Relaxed structures from a DFT study of Ga on Hf's site near the interface of amorphous HfO2 on amorphous In3GaZn2O8

They can include metastable forms and reference structures, such as a clean host or a free molecule. Learned potentials proposed many of the starting structures, and made any amorphous part.

A periodic cell (Ga10Hf40In30O160Zn20), relaxed in r2SCAN:
260
Lattice="11 0 0 0 11 0 0 0 26.6804" pbc="T T T"
O 4.321 5.702 0.303
In 1.726 9.236 0.279
O 5.086 10.956 0.47
Ga 0.819 4.065 0.72
O 3.485 8.233 0.694
O 10.458 5.341 0.836
In 9.608 1.813 0.946
Zn 5.063 1.827 1.08
O 0.424 7.721 1.093
O 6.984 5.262 1.395
Zn 6.894 7.351 1.411
O 8.846 7.316 1.533
O 7.396 9.649 1.465
In 9.602 9.354 1.789
O 0.544 2.594 1.865
O 0.684 10.168 1.885
O 1.923 5.03 1.952
In 4.849 9.489 1.965
In 1.81 0.937 2.1
In 3.655 6.472 2.097
In 8.867 5.233 2.31
Zn 7.22 0.364 2.388
O 9.226 0.371 2.45
O 3.552 2.116 2.395
Ga 0.737 6.432 2.411
O 6.408 2.231 2.494
Zn 5.926 4.089 2.475
O 9.113 3.168 2.731
O 5.382 7.581 2.726
O 3.112 10.375 2.924
Zn 3.018 3.764 3.265
O 2.121 7.306 3.298
O 4.578 4.998 3.461
O 10.494 5.862 3.632
O 5.75 10.662 3.561
In 1.532 9.213 3.732
Zn 4.231 0.842 3.833
O 10.256 9.045 3.88
Zn 7.729 2.442 3.964
In 10.958 3.384 3.969
O 0.698 1.245 4.197
O 7.858 5.592 4.21
In 9.927 0.106 4.488
In 5.74 6.575 4.662
In 9.212 7.343 4.658
O 1.845 3.878 4.764
O 7.974 0.674 4.908
O 7.256 8.072 4.881
In 6.615 9.916 5.355
O 3.478 1.308 5.492
O 9.741 3.625 5.63
O 7.005 3.089 5.673
O 3.826 6.921 5.711
Ga 8.047 4.64 5.844
O 1.859 9.306 5.788
In 2.604 5.238 6.139
In 1.513 1.169 6.208
O 6.293 5.5 6.366
O 4.745 9.687 6.436
O 10.626 0.086 6.489
O 9.884 7.891 6.549
Ga 3.337 8.46 6.594
Ga 4.23 0.406 6.924
In 7.625 1.431 6.925
Zn 5.456 3.594 6.889
Zn 0.253 9.198 6.882
O 7.495 10.354 7.213
O 5.551 1.578 7.404
O 0.969 5.49 7.365
O 3.774 4.259 7.52
O 8.778 5.263 7.474
In 10.542 3.948 7.64
O 2.708 0.337 7.945
O 0.81 2.242 7.941
Ga 9.152 6.992 7.929
O 9.053 2.316 8.118
Zn 6.338 6.075 8.164
O 2.794 8.104 8.357
In 10.306 0.603 8.575
O 6.28 4.117 8.839
Zn 1.476 6.665 8.793
O 7.561 7.537 8.777
O 0.431 9.761 8.754
In 6.98 9.677 9.07
Zn 2.126 1.957 9.335
O 10.473 6.974 9.28
Zn 5.384 1.358 9.384
In 4.242 4.53 9.561
In 2.535 9.847 9.567
O 4.955 10.423 9.609
O 7.242 1.217 9.704
In 7.978 3.378 9.742
O 10.028 4.239 9.817
O 5.229 6.474 9.817
O 9.017 10.029 9.772
O 3.959 2.487 9.878
Ga 10.41 8.759 10.066
O 2.543 5.824 10.272
O 10.417 1.094 10.634
O 2.237 0.503 10.806
Ga 9.809 5.883 10.824
In 6.99 7.066 10.958
O 1.047 8.556 10.959
In 3.772 7.289 11.13
In 8.431 0.572 11.248
O 1.647 3.031 11.176
O 8.005 5.29 11.225
O 6.634 9.099 11.177
O 9.218 7.695 11.309
Ga 5.151 10.184 11.535
In 10.597 3.008 11.563
O 3.548 9.23 11.643
O 8.467 2.69 11.764
Zn 0.702 0.288 11.931
In 3.53 1.977 11.896
O 4.034 4.154 12.053
In 1.997 4.869 12.11
O 5.418 0.947 12.264
O 10.832 5.185 12.252
O 5.391 6.787 12.545
Zn 8.009 4.189 12.914
In 1.145 8.344 12.988
O 7.989 10.683 13.045
In 9.049 8.729 13.095
O 10.731 10.005 13.072
Ga 4.98 5.131 13.248
O 2.585 6.708 13.215
O 10.808 1.745 13.332
O 2.65 1.047 13.6
O 5.238 9.918 13.718
O 6.346 4.081 13.837
O 1.396 3.973 13.972
O 10.58 7.318 13.955
Zn 5.829 8.089 13.954
O 7.658 7.683 14.103
Hf 6.401 0.5 14.178
Zn 3.403 10.353 14.277
Zn 9.878 0.345 14.385
O 9.121 4.483 14.471
Hf 10.933 5.406 14.491
Hf 1.318 2.058 14.68
O 2.154 8.852 14.777
O 4.297 5.338 15.007
O 5.166 1.953 15.15
O 8.234 0.712 15.309
Hf 3.11 7.03 15.328
O 0.519 0.287 15.613
Zn 8.37 6.791 15.571
O 4.872 8.014 15.663
Hf 5.691 3.914 15.783
O 1.48 5.978 15.863
O 10.915 3.455 16.058
O 6.047 10.808 16.181
O 2.561 2.324 16.26
O 3.221 10.678 16.261
O 7.055 5.362 16.396
O 9.962 5.972 16.363
O 7.292 2.804 16.49
Hf 8.916 3.98 16.535
Hf 1.396 9.827 16.664
Hf 4.402 1.132 16.891
O 7.642 7.948 17.044
Hf 5.822 8.959 17.17
Hf 7.82 0.901 17.257
O 2.531 7.87 17.317
O 10.833 8.4 17.327
O 4.539 3.511 17.43
O 0.33 4.006 17.367
Hf 0.698 6.559 17.661
O 9.5 10.727 17.659
Hf 2.32 3.308 17.937
O 9.348 2.2 18.027
O 6.004 1.278 18.342
O 8.634 4.72 18.312
Hf 9.05 8.844 18.341
Hf 7.052 6.103 18.358
O 5.332 7.411 18.411
O 4.532 9.937 18.481
O 7.261 10.018 18.511
O 1.384 10.687 18.486
O 3.474 1.797 18.703
O 2.143 5.184 18.683
O 1.006 2.181 19.076
Hf 10.589 0.598 19.165
O 6.015 4.846 19.344
Hf 10.111 3.668 19.427
O 10.718 5.806 19.415
Hf 3.597 8.17 19.355
Hf 5.332 3 19.489
O 8.377 7.21 19.486
O 1.471 7.718 19.693
O 10.058 9.514 19.953
Hf 5.942 10.693 20.038
Hf 2.557 0.673 20.141
O 6.923 2.485 20.512
O 9.877 1.93 20.591
Hf 1.536 5.77 20.624
O 3.621 6.573 20.598
O 8.804 4.445 20.74
O 2.737 9.693 20.714
O 4.585 1.037 20.762
O 5.099 9.039 20.881
O 0.662 0.19 20.982
O 0.517 3.976 21.024
O 4.289 3.68 21.102
Hf 9.303 6.32 21.142
Hf 0.709 9.077 21.186
O 7.379 10.65 21.365
O 2.314 1.923 21.737
O 0.105 6.963 21.817
Hf 7.539 3.516 22.046
Hf 0.314 2.125 22.097
O 8.061 7.588 22.079
Hf 4.403 5.498 22.194
O 6.415 5.209 22.351
O 2.271 5.641 22.505
Hf 3.926 9.113 22.595
Hf 4.18 2.147 22.667
Hf 8.235 9.507 22.655
O 1.981 8.542 22.788
O 10.255 9.373 22.764
O 4.173 0.021 23.098
O 8.841 5.321 23.05
O 6.223 2.35 23.219
O 8.988 2.571 23.221
O 4.824 7.338 23.226
O 4.056 4.055 23.591
O 0.614 0.66 23.706
O 0.49 3.243 23.791
Hf 7.252 6.582 23.806
Hf 1.369 6.858 23.831
O 7.271 8.645 24.228
O 8.653 10.9 24.2
Hf 9.768 4.175 24.526
Hf 7.562 1.655 24.646
O 3.258 1.848 24.561
Hf 10.526 10.221 24.695
O 3.79 9.162 24.814
O 6.149 0.171 24.876
O 10.932 5.893 24.857
O 5.759 5.762 24.984
O 2.813 6.281 25.016
O 0.602 8.479 25.218
Hf 4.132 0.092 25.252
Hf 1.197 1.851 25.281
O 8.031 3.504 25.385
O 8.41 6.261 25.45
Hf 3.867 4.267 25.579
Hf 4.495 7.349 25.605
O 10.59 3.069 26.145
Hf 7.271 9.882 26.082
O 10.85 0.527 26.185
O 9.282 9.13 26.185
O 5.292 3.105 26.336
O 2.154 3.502 26.252
Zn 6.756 4.623 26.288
Hf 10.028 7.089 26.339
O 2.384 0.271 26.442
O 6.074 8.24 26.515
O 7.952 0.948 26.573

A periodic cell (Ga21Hf79In60O320Zn40, charge +1), relaxed in HSE06:
520
Lattice="11 11 0 -11 11 0 0 0 26.6804" pbc="T T T"
O 4.357 5.777 0.324
In 1.723 9.241 0.269
O 4.325 16.782 0.321
In 1.72 20.236 0.261
O -5.938 11.022 0.518
O 5.041 11.036 0.544
Ga 0.834 4.07 0.749
O -7.52 8.287 0.711
O 3.486 8.289 0.721
Ga 0.832 15.079 0.755
O -0.492 5.388 0.911
O -0.498 16.39 0.91
In -1.355 1.809 0.956
In -1.36 12.832 0.95
O 0.414 7.781 1.12
Zn -5.921 12.881 1.097
Zn 5.053 12.891 1.127
O 0.418 18.77 1.107
O -3.969 5.307 1.424
Zn -4.096 7.388 1.418
Zn 6.9 7.4 1.426
O -3.966 16.312 1.426
O -3.571 9.679 1.474
O 7.423 9.671 1.468
O -2.143 18.354 1.549
O -2.142 7.359 1.578
In -1.393 9.406 1.788
In -1.393 20.393 1.79
O 0.613 2.58 1.913
O 1.944 5.07 1.949
O 0.692 10.215 1.895
In -9.09 11.93 1.911
In 1.893 11.947 1.94
O 0.593 13.593 1.91
O 0.694 21.206 1.891
In -6.143 9.519 1.951
In 4.842 9.528 1.97
O 1.935 16.067 1.976
In 3.659 6.534 2.096
In 3.655 17.53 2.102
In -2.101 5.261 2.342
Zn -3.789 11.425 2.301
Zn 7.204 11.406 2.314
Ga 0.731 6.454 2.402
O -7.435 13.143 2.417
Zn -5.072 15.146 2.44
Zn 5.938 15.135 2.446
In -2.104 16.278 2.355
Ga 0.732 17.463 2.408
O -1.771 11.424 2.475
O 9.228 11.403 2.486
O 3.553 13.149 2.465
O -4.559 13.299 2.515
O 6.449 13.286 2.512
O -1.825 3.2 2.755
O -5.626 7.627 2.753
O 5.375 7.633 2.762
O -1.83 14.22 2.789
O -7.892 10.405 2.914
O 3.098 10.41 2.93
Zn 3.02 3.814 3.227
O 2.114 7.354 3.273
Zn 3.019 14.826 3.28
O 2.115 18.368 3.269
O 4.593 5.048 3.448
O 4.602 16.043 3.442
O -5.242 10.713 3.544
O -0.518 5.98 3.649
O 5.744 10.708 3.57
In 1.513 9.248 3.685
O -0.514 16.982 3.657
In 1.519 20.26 3.693
Zn -6.804 11.846 3.843
O -0.762 9.119 3.889
Zn 4.175 11.836 3.887
O -0.759 20.089 3.885
In -0.001 3.312 3.991
Zn 7.77 13.439 3.967
Zn -3.253 13.461 3.983
In -0.003 14.368 4.013
O -3.123 5.625 4.226
O 0.636 1.249 4.318
O 0.657 12.301 4.311
O -3.111 16.642 4.252
In 9.908 11.1 4.533
In -1.08 11.155 4.5
In -1.802 7.396 4.626
O 1.847 3.969 4.716
In -5.26 6.588 4.66
In 5.741 6.598 4.669
In -1.79 18.393 4.682
O 1.845 15.002 4.768
O -3.751 8.104 4.867
O 7.251 8.11 4.886
O -3.019 11.694 4.945
O 7.981 11.678 4.941
In -4.387 9.949 5.315
In 6.582 9.941 5.346
O -7.561 12.297 5.505
O -1.233 3.638 5.608
O 3.442 12.278 5.563
O 3.792 6.925 5.702
O -9.181 9.319 5.749
O 1.809 9.323 5.738
O -3.942 14.111 5.706
O 7.034 14.097 5.675
O -1.201 14.703 5.656
O 3.806 17.917 5.682
Ga -2.933 4.648 5.83
Ga -2.923 15.668 5.867
In 2.6 5.233 6.156
In 2.581 16.273 6.225
O -4.693 5.522 6.348
O -6.275 9.705 6.335
In -9.498 12.045 6.254
In 1.496 12.094 6.271
O 4.701 9.693 6.388
O -4.706 16.532 6.357
O -1.135 7.874 6.522
Ga -7.677 8.478 6.523
O 10.609 10.986 6.542
O -0.415 11.069 6.512
Ga 3.287 8.478 6.551
O -1.12 18.886 6.571
Zn 0.22 9.192 6.88
Ga -6.759 11.404 6.912
In 7.597 12.432 6.94
Zn -5.513 14.616 6.912
Zn 5.484 14.596 6.878
Ga 4.224 11.387 6.997
In -3.392 12.432 6.963
Zn 0.292 20.135 6.994
O -3.584 10.363 7.204
O 7.421 10.37 7.208
O -2.202 5.249 7.444
O 0.977 5.439 7.382
O -5.459 12.589 7.386
O 5.542 12.582 7.413
O 3.806 4.312 7.52
O 3.821 15.277 7.5
O -2.221 16.288 7.489
O 1.005 16.501 7.499
In -0.457 3.903 7.629
In -0.442 14.972 7.676
O 0.823 2.204 7.905
Ga -1.853 6.971 7.904
O -8.275 11.268 7.92
O 2.684 11.27 7.976
O 0.814 13.227 7.954
Ga -1.872 18.02 7.968
O -1.941 2.288 8.067
O -1.934 13.317 8.087
Zn -4.665 6.047 8.168
Zn -4.677 17.072 8.175
O 2.701 8.118 8.28
O 2.78 19.109 8.251
In 10.274 11.548 8.576
In -0.712 11.619 8.591
O -3.44 7.518 8.739
O 0.37 9.765 8.749
Zn 1.466 6.634 8.81
O 7.514 7.552 8.755
O -4.712 15.115 8.824
O 6.311 15.09 8.834
O 0.459 20.741 8.885
Zn 1.451 17.711 8.995
In -4.017 9.62 9.058
In 7.017 9.669 9.091
O -0.547 6.985 9.252
Zn -8.891 12.928 9.342
O -0.613 17.998 9.318
Zn -5.61 12.348 9.399
Zn 5.429 12.373 9.433
Zn 2.1 12.928 9.393
In -8.4 9.785 9.538
In 4.268 15.475 9.547
In 4.249 4.513 9.576
In 2.45 9.788 9.588
O -5.977 10.413 9.565
O 5.043 10.443 9.555
In -2.986 3.361 9.746
O -3.74 12.312 9.684
O 7.291 12.284 9.749
In -3.013 14.408 9.744
O -0.984 4.239 9.776
O -5.773 6.434 9.812
O 9.019 10.034 9.754
O -2.023 10.055 9.75
O -0.981 15.226 9.812
O 5.227 6.432 9.851
O -7.044 13.488 9.868
O 3.951 13.461 9.895
Ga -0.641 8.765 10.067
O 2.553 5.806 10.264
O 2.627 16.645 10.271
Ga -0.514 19.783 10.28
O -0.584 1.188 10.524
O -0.616 12.113 10.624
O -8.707 11.464 10.736
Ga -1.209 5.894 10.783
O 2.223 11.461 10.818
Ga -1.213 16.89 10.827
O 1.296 19.011 10.751
O 1.005 8.552 10.934
In -4.052 7.025 10.975
In 6.996 7.062 10.978
O -4.382 9.041 11.132
O 1.648 3.015 11.157
O -2.991 5.294 11.192
In 3.794 7.202 11.21
O 6.609 9.069 11.16
In -2.601 11.615 11.236
O 1.613 13.968 11.211
O -3.017 16.27 11.179
In 3.731 18.182 11.154
O -1.809 7.705 11.275
In 8.515 11.59 11.263
O -1.853 18.656 11.349
O -7.429 9.162 11.501
O 3.549 9.169 11.462
Ga -5.841 10.142 11.535
Ga 5.136 10.155 11.49
In -0.39 3.022 11.566
In -0.429 14.021 11.592
O -2.487 2.723 11.775
O -2.532 13.713 11.762
Zn -10.251 11.367 11.86
In -7.459 12.947 11.896
In 3.523 12.937 11.928
O 4.016 4.16 12.038
Zn 0.677 11.353 11.959
In 1.992 4.838 12.106
O 4.009 15.062 12.137
In 1.99 15.791 12.144
O -0.215 20.677 12.122
O -0.156 5.214 12.173
O -5.589 11.911 12.199
O 5.375 11.895 12.229
O -0.18 16.177 12.232
O -5.617 6.734 12.539
O 5.42 6.766 12.572
In 1.254 19.257 12.83
Zn -2.986 4.199 12.928
Zn -3.001 15.201 12.923
In 1.168 8.393 12.96
O -0.29 10.002 13.027
O -3.045 10.67 12.974
O 8.023 10.704 13.023
In -1.974 8.744 13.063
In -1.884 19.794 13.103
O -0.161 1.533 13.154
O 2.565 6.7 13.154
O 2.639 17.613 13.159
Ga 4.95 5.114 13.272
O -0.228 12.723 13.329
Ga 4.943 16.094 13.294
O -8.371 12.039 13.545
O -5.792 9.886 13.65
O 2.599 12.046 13.621
O 5.157 9.876 13.67
O -4.677 15.057 13.781
O 6.36 15.094 13.84
O 1.266 3.951 13.94
O -0.41 7.383 13.863
O -0.339 18.404 13.89
Zn -5.172 8.063 13.96
Zn 5.85 8.083 13.989
O 1.287 14.956 14.004
O -3.329 7.686 14.085
O 7.706 7.83 14.145
Hf -4.611 11.446 14.209
Hf 6.354 11.422 14.203
Zn -7.624 10.386 14.295
Hf -0.06 5.522 14.405
Zn 3.379 10.37 14.378
Zn -1.126 11.308 14.41
O -1.858 4.596 14.451
O -1.936 15.635 14.482
Hf -0.081 16.479 14.514
O -8.78 8.793 14.645
Hf 1.218 2.048 14.688
Zn 9.798 11.796 14.702
Hf 1.258 13.04 14.717
O 2.155 8.824 14.763
O 4.29 5.332 15.002
O 4.306 16.316 15.036
O -5.792 12.935 15.115
O 5.214 12.923 15.139
O -2.795 11.544 15.307
Hf 3.135 18.027 15.342
Hf 3.114 7.032 15.38
O -10.486 11.015 15.396
O 8.079 11.52 15.377
O -0.533 2.506 15.645
Zn -2.723 6.688 15.564
O 0.503 11.253 15.61
Zn -2.665 17.82 15.586
O -6.106 8.009 15.671
O 4.875 8.004 15.682
O 1.477 5.933 15.825
Hf -5.212 14.904 15.769
Hf 5.79 14.908 15.81
O 1.494 16.968 15.838
O -5.034 10.779 16.157
O 5.895 10.754 16.184
O -8.525 13.383 16.239
O -0.29 14.509 16.184
O -1.002 5.935 16.284
O -7.829 10.728 16.258
O 3.14 10.697 16.322
O 2.521 13.345 16.256
Ga -2.167 15.16 16.338
O -0.99 17.099 16.324
O -4.068 5.452 16.415
O -3.518 13.844 16.36
O 7.455 13.834 16.44
O -4.045 16.471 16.361
Hf -1.757 3.867 16.48
Hf -9.599 9.79 16.664
Hf 1.349 9.79 16.735
Hf -6.623 12.208 16.863
Hf 4.383 12.156 16.881
O -3.33 7.939 17.058
O 7.644 7.96 17.085
Hf 5.822 8.935 17.214
Hf -5.15 8.953 17.19
O 2.511 7.841 17.305
Hf 7.803 11.938 17.32
Hf -3.134 11.951 17.256
O -6.351 14.417 17.349
O 2.508 18.878 17.262
O -0.169 8.304 17.372
O 4.579 14.429 17.398
O 0.307 15.014 17.391
O -0.167 19.403 17.383
O 0.164 4.131 17.617
O -1.463 10.669 17.638
Hf 0.662 17.538 17.627
Hf 0.653 6.414 17.658
O 9.478 10.723 17.672
Hf 2.054 3.331 17.92
Hf 2.259 14.296 17.948
O -2.329 15.635 18.111
O -1.72 2.119 18.221
O -2.353 4.681 18.249
Hf -1.939 8.825 18.343
O -5.004 12.292 18.296
O 5.984 12.282 18.339
O -1.725 13.006 18.29
Hf -3.903 17.039 18.344
Hf -1.949 19.847 18.35
Hf -3.906 6.045 18.368
O -5.664 7.418 18.427
O 5.332 7.386 18.438
O -6.465 9.929 18.499
O 4.524 9.904 18.537
O -3.734 10.04 18.508
O 7.239 10.034 18.534
O -9.678 10.714 18.464
O 1.344 10.662 18.531
O 2.198 5.207 18.716
O 3.445 12.807 18.713
O -7.605 12.889 18.678
O 2.14 16.171 18.688
O 0.935 2.158 19.137
O 0.966 13.165 19.1
Hf -0.482 0.596 19.224
Hf -0.481 11.571 19.24
Hf -0.951 14.655 19.34
O -4.977 15.807 19.319
O 5.995 15.819 19.336
Hf -0.919 3.702 19.449
Hf -7.357 8.174 19.38
Hf 3.627 8.151 19.401
Hf -5.725 13.996 19.446
O -0.292 16.836 19.412
O -0.295 5.899 19.521
O -2.632 7.212 19.513
Hf 5.308 13.992 19.494
O -2.615 18.185 19.481
O 1.506 18.729 19.711
O 1.524 7.742 19.78
O -0.952 9.51 19.996
Hf -5.059 10.723 20.015
O -0.968 20.518 19.994
Hf 5.919 10.686 20.057
Hf -8.475 11.692 20.093
Hf 2.527 11.678 20.145
O -4.155 13.429 20.518
O 6.885 13.466 20.544
Hf 1.55 5.799 20.648
O -2.288 15.484 20.631
Hf 1.532 16.784 20.606
O 3.633 17.57 20.624
O -1.136 1.958 20.696
O 3.648 6.565 20.655
O -8.268 9.717 20.721
O -6.457 12.041 20.72
O -1.135 12.968 20.69
O -2.255 4.514 20.75
O 2.743 9.722 20.772
O 4.563 12.038 20.772
O 5.09 9.03 20.923
O -5.912 9.053 20.885
O 0.513 4.01 21.043
O -10.337 11.197 20.997
O 0.658 11.209 21.026
O 0.465 15.021 21.015
Hf -1.681 6.358 21.15
O -6.68 14.694 21.142
O 4.314 14.688 21.145
Hf -1.674 17.308 21.105
Hf 0.721 9.093 21.213
Hf 0.723 20.084 21.176
O -3.655 10.636 21.386
O 7.354 10.629 21.392
O -8.673 12.934 21.721
O 2.323 12.954 21.738
O 0.119 17.982 21.825
O 0.123 6.99 21.899
Hf -3.475 3.522 22.041
Hf -3.465 14.491 21.985
Hf 0.346 2.157 22.08
O -2.935 7.612 22.12
Hf 0.331 13.188 22.076
O -2.908 18.585 22.086
Hf 4.413 5.492 22.228
Hf 4.398 16.506 22.213
O -4.586 5.223 22.395
O -4.569 16.204 22.374
O 2.281 5.65 22.542
O 2.267 16.639 22.508
Hf -7.076 9.146 22.582
Hf 3.919 9.146 22.618
Hf -2.777 9.528 22.678
Hf 8.246 9.5 22.658
Hf -6.816 13.155 22.651
Hf 4.178 13.16 22.678
O 1.98 8.571 22.84
O -0.76 9.41 22.803
O 1.984 19.56 22.798
O -0.739 20.395 22.792
O -2.127 16.311 23.018
O -2.149 5.343 23.091
O -6.779 11.041 23.112
O 4.204 11.047 23.142
O -4.776 13.37 23.244
O -2.074 2.611 23.292
O -6.192 7.375 23.252
O 4.81 7.37 23.275
O 6.216 13.372 23.275
O -2.072 13.608 23.272
O -6.942 15.051 23.635
O 4.053 15.067 23.63
O 0.616 0.683 23.716
O 0.612 11.693 23.728
O 0.446 3.256 23.821
Hf -3.728 6.592 23.813
Hf 1.365 6.873 23.832
O 0.446 14.271 23.82
Hf -3.71 17.568 23.781
Hf 1.372 17.867 23.804
O 8.637 10.896 24.24
O 7.311 8.624 24.252
O -3.718 8.653 24.272
O -2.367 10.913 24.255
Hf -1.264 4.212 24.564
O -7.77 12.83 24.56
O 3.237 12.85 24.588
Hf -1.271 15.226 24.552
Hf -0.469 10.263 24.694
Hf -3.444 12.704 24.663
Hf 7.562 12.689 24.675
Hf -0.464 21.251 24.683
O -7.233 9.205 24.833
O -0.055 5.917 24.911
O 3.773 9.207 24.856
O -4.849 11.204 24.931
O 6.154 11.187 24.949
O -0.044 16.92 24.889
O -5.232 5.814 25.012
O 5.784 5.808 24.996
O 2.825 17.315 25.023
O 2.826 6.309 25.052
O 0.6 8.514 25.246
O 0.609 19.51 25.232
Hf 1.188 1.903 25.256
Hf -6.856 11.119 25.256
Hf 4.141 11.126 25.282
Hf 1.179 12.915 25.261
O -2.538 17.211 25.437
O -2.953 3.504 25.484
O -2.572 6.258 25.488
O -2.958 14.511 25.468
Hf 3.856 4.341 25.602
Hf -6.5 7.4 25.592
Hf 4.515 7.393 25.585
Hf 3.855 15.339 25.601
Hf -3.697 9.906 26.08
Hf 7.319 9.885 26.069
O -0.132 0.571 26.188
O -0.394 3.115 26.211
O -1.692 9.159 26.222
O -0.143 11.585 26.197
O -0.403 14.13 26.201
O -1.682 20.146 26.212
O 2.172 3.512 26.28
Zn -4.236 4.676 26.305
O 2.164 14.529 26.284
Zn -4.233 15.681 26.305
Hf -0.964 7.119 26.365
O -5.726 14.198 26.407
O 5.265 14.202 26.427
Hf -0.953 18.109 26.353
O 6.066 8.302 26.546
O -8.607 11.289 26.498
O 2.383 11.295 26.509
O -4.949 8.313 26.562
O -3.041 11.975 26.626
O 7.978 11.952 26.619
